Calculated properties

hexalithium uranate (R-3m, No. 166), +3% biaxial strain in the (0001) plane, other dimensions held by PBEsol+U+SOC -> hole mass (harmonic mean over directions) 2.548 m_e, energy relative to the unstrained cell 12.38 meV/atom, mean in-plane stress, positive in tension 5.467 GPa
Mg4In4Ga (Cm, No. 8) by DFT-PBEsol -> energy of formation -0.09 eV per atom